First-principles data

oxygen vacancy in amorphous In–Ga–Zn–O (In:Ga:Zn = 1:3:2) (N = 168 atoms, sample 2) was studied in r²SCAN + transition-state theory (remark: a learned potential made the glass; not checked against measurements), where its log10 of the defect diffusion coefficient in cm²/s for charge state +2 at 100 °C equals -25.9, its log10 of the defect diffusion coefficient in cm²/s for charge state +2 at 200 °C equals -20.7, its log10 of the defect diffusion coefficient in cm²/s for charge state +2 at 300 °C equals -17.2 and its log10 of the defect diffusion coefficient in cm²/s for charge state +2 at 400 °C equals -14.8.
Within HSE06 (relaxed in HSE06) + transition-state theory with r²SCAN prefactors, amorphous gallium zinc oxide (Ga:Zn = 1:1 in atomic ratio) with interstitial hydrogen (sample-averaged) (remark: a learned potential made the glass; the activation energy is too high, to judge by measurements) is found to have a lg(D / cm² s⁻¹) at 100 °C, Fermi level at E$_C$, with trapping at charge -1 of -17.5, a lg(D / cm² s⁻¹) at 200 °C, Fermi level at E$_C$, with trapping at charge -1 of -14.1, a lg(D / cm² s⁻¹) at 300 °C, Fermi level at E$_C$, with trapping at charge -1 of -11.9 and a lg(D / cm² s⁻¹) at 400 °C, Fermi level at E$_C$, with trapping at charge -1 of -10.3.
amorphous gallium zinc oxide (Ga:Zn = 1:5 in atomic ratio) with interstitial hydrogen (sample-averaged) was studied in HISS + transition-state theory with r²SCAN prefactors (remark: a learned potential made the glass; the activation energy is too high, to judge by measurements), where its lg(D / cm² s⁻¹) at 100 °C, Fermi level at E$_C$, with trapping at charge -1 equals -19.5, its lg(D / cm² s⁻¹) at 200 °C, Fermi level at E$_C$, with trapping at charge -1 equals -15.6, its lg(D / cm² s⁻¹) at 300 °C, Fermi level at E$_C$, with trapping at charge -1 equals -13.1 and its lg(D / cm² s⁻¹) at 400 °C, Fermi level at E$_C$, with trapping at charge -1 equals -11.3.
Within HISS + transition-state theory with r²SCAN prefactors, amorphous indium gallium oxide (In:Ga = 1:1 in atomic ratio) with interstitial hydrogen (N = 180 atoms, sample 7) (remark: a learned potential made the glass; the activation energy is too high, to judge by measurements) is found to have a log10 of the defect diffusion coefficient in cm²/s for charge state +1 at 100 °C of -25.6, a log10 of the defect diffusion coefficient in cm²/s for charge state +1 at 200 °C of -20.4, a log10 of the defect diffusion coefficient in cm²/s for charge state +1 at 300 °C of -17.0 and a log10 of the defect diffusion coefficient in cm²/s for charge state +1 at 400 °C of -14.6.
oxygen vacancy in amorphous In–Ga–Zn–O (In:Ga:Zn = 4:1:1) (N = 174 atoms, sample 7) was studied in HSE06 + transition-state theory with r²SCAN prefactors (remark: a learned potential made the glass; not checked against measurements), where its log10 of the defect diffusion coefficient in cm²/s for charge state +2 at 100 °C equals -21.1, its log10 of the defect diffusion coefficient in cm²/s for charge state +2 at 200 °C equals -17.1, its log10 of the defect diffusion coefficient in cm²/s for charge state +2 at 300 °C equals -14.5 and its log10 of the defect diffusion coefficient in cm²/s for charge state +2 at 400 °C equals -12.7.
Within r²SCAN + transition-state theory, V_O in a-InGaZnO$_4$ (cooling rate 3 K/ps) (N = 168 atoms, sample 1) (remark: a learned potential made the glass; not checked against measurements) is found to have a lg(D / cm² s⁻¹) at 100 °C, Fermi level at E$_C$, with trapping at charge 0 of -21.0, a lg(D / cm² s⁻¹) at 200 °C, Fermi level at E$_C$, with trapping at charge 0 of -16.6, a lg(D / cm² s⁻¹) at 300 °C, Fermi level at E$_C$, with trapping at charge 0 of -13.7 and a lg(D / cm² s⁻¹) at 400 °C, Fermi level at E$_C$, with trapping at charge 0 of -11.8.
an O vacancy in amorphous In-Ga-Zn oxide (In:Ga:Zn = 1:1:2) (162-atom sample no. 5) was studied in HSE06 + transition-state theory with r²SCAN prefactors (remark: a learned potential made the glass; not checked against measurements), where its lg(D / cm² s⁻¹) at 100 °C, Fermi level at E$_C$, with trapping at charge 0 equals -21.8, its lg(D / cm² s⁻¹) at 200 °C, Fermi level at E$_C$, with trapping at charge 0 equals -17.1, its lg(D / cm² s⁻¹) at 300 °C, Fermi level at E$_C$, with trapping at charge 0 equals -14.1 and its lg(D / cm² s⁻¹) at 400 °C, Fermi level at E$_C$, with trapping at charge 0 equals -12.0.
H_i defect in amorphous In-Ga-Zn oxide, cation ratio In:Ga:Zn = 1:2:1 (N = 171 atoms, sample 3) was studied in HISS + transition-state theory with r²SCAN prefactors (remark: a learned potential made the glass; the activation energy is too high, to judge by measurements), where its log10 of the defect diffusion coefficient in cm²/s for charge state +1 at 100 °C equals -18.8, its log10 of the defect diffusion coefficient in cm²/s for charge state +1 at 200 °C equals -15.0, its log10 of the defect diffusion coefficient in cm²/s for charge state +1 at 300 °C equals -12.5 and its log10 of the defect diffusion coefficient in cm²/s for charge state +1 at 400 °C equals -10.7.
Within r²SCAN + transition-state theory, oxygen vacancy in amorphous Ga–Zn–O (Ga:Zn = 2:1) (N = 168 atoms, sample 8) (remark: a learned potential made the glass; not checked against measurements; corrected for the glass's own relaxation) is found to have a log10 of the defect diffusion coefficient in cm²/s for charge state +2 at 100 °C of -21.5, a log10 of the defect diffusion coefficient in cm²/s for charge state +2 at 200 °C of -17.4, a log10 of the defect diffusion coefficient in cm²/s for charge state +2 at 300 °C of -14.8 and a log10 of the defect diffusion coefficient in cm²/s for charge state +2 at 400 °C of -13.0.
interstitial H in amorphous In-Ga oxide (In:Ga = 1:5) (180-atom sample no. 7) was studied in r²SCAN + transition-state theory (remark: a learned potential made the glass; the activation energy is too high, to judge by measurements), where its log10 of the defect diffusion coefficient in cm²/s for charge state +1 at 100 °C equals -17.5, its log10 of the defect diffusion coefficient in cm²/s for charge state +1 at 200 °C equals -14.1, its log10 of the defect diffusion coefficient in cm²/s for charge state +1 at 300 °C equals -11.9 and its log10 of the defect diffusion coefficient in cm²/s for charge state +1 at 400 °C equals -10.4.
Within DD-PBE0 + transition-state theory with r²SCAN prefactors, oxygen vacancy in amorphous In–Ga–Zn–O (In:Ga:Zn = 5:1:6) (N = 162 atoms, sample 5) (remark: a learned potential made the glass; not checked against measurements) is found to have a log10 of the defect diffusion coefficient in cm²/s for charge state +2 at 100 °C of -15.5, a log10 of the defect diffusion coefficient in cm²/s for charge state +2 at 200 °C of -12.4, a log10 of the defect diffusion coefficient in cm²/s for charge state +2 at 300 °C of -10.5 and a log10 of the defect diffusion coefficient in cm²/s for charge state +2 at 400 °C of -9.1.